threefold As with two Ga and one As neighbour, carrying a dangling bond, near the interface of Al2O3 on As-terminated GaAs(001), 1.6 Å into the GaAs from interface 2, the lower As-terminated (001) face of GaAs against Al2O3, total charge 0, reaction: among the atoms of As-H + HF, a step that breaks As-H, As-H, Ga-As and Al-F and forms As-As, As-H, Ga-H, Al-F, O-Al and Al-F
functional: RPBE
remark: one path at one site in one model; an end point may not be fully relaxed; the path dips below its start; not checked against measurements
initial-state energy relative to the isolated neutral passivated site and gas-phase HF: -1.01 eV

a Si dangling bond (backed by three Si) near the interface of HfO2 on Si(001), 0.7 Å into the Si from interface 2, the lower (001) face of Si against HfO2, total charge 0, reaction: Si-H + HF → Si-F + H2
functional: HISS
remark: one path at one site in one model; not checked against measurements
initial-state energy relative to the isolated neutral passivated site and gas-phase HF: -0.44 eV
transition-state energy relative to the isolated neutral passivated site and gas-phase HF: 1.23 eV
product-state energy referenced to the isolated neutral passivated defect and gaseous HF: -1.20 eV
reaction energy from isolated reactants to isolated products: -1.28 eV

Si₂Ge≡Ge• centre near the SiO2/relaxed Si0.5Ge0.5(001) interface, 0.5 Å into the Si0.5Ge0.5 from interface 2, total charge 0, reaction: Ge-H + HF → Ge-F + H2
functional: RPBE
remark: one path at one site in one model; not checked against measurements
initial-state energy relative to the isolated neutral passivated site and gas-phase HF: 0.55 eV
transition-state energy relative to the isolated neutral passivated site and gas-phase HF: 1.79 eV
reaction energy from isolated reactants to isolated products: -0.15 eV